Y3ScGaInN6 (space group Cm) by DFT (PBE) (remark: doubtful: it includes the strain energy of another functional's geometry) => ΔH_mix relative to Y3Sc2InN6 (Cm) and Y3Ga2InN6 (Cm) -3.264 meV per atom